First-principles data

N12-SX run on Sc3WO [Pm-3m], on the lattice of Sc3NbO finished: density of states within about 0.2 eV of the Fermi level = 0.568 states/eV per atom